formula & symmetry & theory & upper limit of the phonon spectrum [cm-1] & centroid of the phonon DOS [cm-1] & first-moment Debye temperature [K] & largest phonon DOS gap [cm-1] & zero-point energy [meV atom⁻¹] & constant-volume specific heat (Cv, 298 K) [J/g·K] \\
\hline
Lu2SrO4 & Fd-3m & r2SCAN & 592 & 288 & 553 & 47 & 53.6 & 0.289 \\